DFT results

| compound | symmetry | functional | formation energy from the elements [eV per atom] |
|---|---|---|---|
| orthorhombic CdMnOF2 | I2_12_12_1 | r2SCAN+U | -2.25 |
| trigonal Hf2SnTeSe4 | P3m1 | r2SCAN+rVV10 | -1.17 |